DFT results

KNa$_{2}$CrO$_{4}$ (space group I$\bar{4}$2m) | DFT (PBEsol) | V/N 14.8 Å^3/atom
Y$_{4}$Co$_{2}$InGa$_{3}$ (space group Cm) | DFT (PBEsol) | V/N 20.4 Å^3/atom
Ti$_{2}$Pd$_{3}$Au$_{4}$ (space group C2/m) | DFT (PBEsol) | V/N 15.6 Å^3/atom
CrIr5 (space group Amm2) | DFT (PBEsol) | V/N 13.6 Å^3/atom